dizirconium silicide (Zr₂Si) (space group I4/mcm), molybdenum substitutional on silicon (Mo_Si), 1/8 substitution; DFT-PBEsol; substitution energy E_sub 3.3 eV
SrRh₂Sn₂ (space group Cmme), antimony substitutional on tin (Sb_Sn) (5-fold site), 1/12 substitution; DFT-PBEsol; substitution energy E_sub -0.3 eV